First-principles data

* a free-standing (112) film of 8 cation layers cut from tetragonal (P42/nmc) Hf0.5Zr0.5O2, indexed on a 3.6 × 3.6 × 5.2 Å cell, Hf and Zr in alternate planes, with 1 × (O added as a peroxide) on each face per 37 Å² cell: r²SCAN+rVV10 (remark: not checked against measurements) surface stress component parallel to the 5.06 Å lattice vector (positive = tensile) -0.72 N/m, transverse surface stress (90° to the 5.06 Å cell axis, tensile > 0) 6.57 N/m, absolute off-diagonal component of the surface stress tensor, with one axis along the 5.06 Å cell edge 0.03 N/m